First-principles data

* CaCuPN [P4/nmm]: HSE06 lowest Γ-point phonon frequency excluding acoustic modes (imaginary reported as negative) 131.7 cm⁻¹
* Mo2ZrS3Te3 [P3m1]: rVV10 bulk modulus B 41 GPa
* CuSc₂La [No. 99]: PBEsol calculated bandgap energy 0.00 eV
* ReZrS₄ [No. 8]: HSE06+D3(BJ) (remark: without LO-TO splitting) ω_max(Γ) 418 cm⁻¹
* AlPbAgTe₃ [No. 8]: HSE06 calculated min. direct gap 1.683 eV
* Ni2CuIn [I4/mmm]: r2SCAN atomic volume 12.9 Å3/atom
* WZrGe₂Si₂ [No. 99]: PBEsol D(E) averaged from about 0.2 eV below to about 0.2 eV above EF 0.305 states/eV per atom, Hill shear modulus 124.8 GPa, aggregate Young's modulus Y (VRH) 298.1 GPa, elastic constant C11 277.4 GPa, elastic constant C12 110.9 GPa, elastic constant C13 95.62 GPa
* GaInAg₂O₄ [No. 58]: PBEsol lowest Γ-point phonon frequency excluding acoustic modes (imaginary reported as negative) 31.01 cm⁻¹
* wurtzite magnesium telluride: sX-LDA calculated min. direct gap 3.063 eV [experiment: band gap 3.49 eV (β, wurtzite, direct)]
* Pd₅Rh [No. 123], (100) plane strained biaxially by -3%: TM D(E) averaged from about 0.2 eV below to about 0.2 eV above EF 1.816 states/eV per atom, E_strain 25.17 meV/atom, average in-plane stress (tensile positive) -8.927 GPa
* LT-PtTiGe, -1% [111] uniaxial strain: HSE06 calculated min. direct gap 2.543 eV
* La2PdCu [Amm2]: r2SCAN+rVV10 atomic volume 25.0 Å3/atom
* CsBiSeTe [R3m]: r2SCAN crystal density 6.022 g cm⁻³, mean nearest-neighbor separation 3.193 Å, unit cell dimension a 4.482 Å, c 26.07 Å, average distance from the Cs site to its 6 nearest neighbors 3.721 Å
* InRhHf₄ [No. 123]: PET-MAD-S 1.6 (machine-learned potential) lowest Γ-point phonon frequency excluding acoustic modes (imaginary reported as negative) 58.40 cm⁻¹
* Ag₂MgSiSe₄ [No. 121]: PBEsol+D3(BJ)-ATM bulk modulus B 62 GPa
* Ta2SiC [P63/mmc], on the lattice of Ta2GaC: r2SCAN ab-plane electron-phonon resistivity at 300 K 21.79 μΩ-cm, c-axis ρe-ph at 300 K 39.35 μΩ-cm, EPC constant λ 0.900, conduction-electron mean free path at 300 K 3.925 nm
* GaTaSeCl₄ [No. 5]: DD-r2SCANH calculated bandgap energy 3.39 eV
* CdNaCs₂F₆ [No. 225]: SevenNet-0 (machine-learned potential) lowest Γ-point phonon frequency excluding acoustic modes (imaginary reported as negative) 14.44 cm⁻¹
* AgPd₂Hf [No. 123]: RPA@r2SCAN E_form -0.44 eV per atom
* PdRuAl₂ [No. 225], using the Hf₂RuPd cell parameters: WC D(E) averaged from about 0.2 eV below to about 0.2 eV above EF 0.523 states/eV per atom
* ordered Be₂Zr₀.₅Ti₀.₅ [No. 71], (001) plane strained biaxially by +0.5%: SOGGA atomic volume 12.3 Å3/atom
* GaIn₂Ni₃Fe₃Nb₃ [No. 44]: LDA D(E) averaged from about 0.4 eV below to about 0.4 eV above EF 0.898 states/eV per atom, spin polarization near the Fermi level -6.98 %, largest single-site spin moment (m_max) 1.086 μ_B
* InCd₃ [No. 221]: r2SCAN atomic volume 22.7 Å3/atom
* ordered PtSe₀.₂₅S₀.₇₅ [No. 121]: SG4 Hill shear modulus 28.50 GPa, aggregate Young's modulus Y (VRH) 80.12 GPa, highest zone-center phonon frequency of the computed cell 447.3 cm⁻¹, mixing energy relative to PtS and PtSe in the P42/mmc structure 16.60 meV/atom, VRH Poisson's ratio 0.406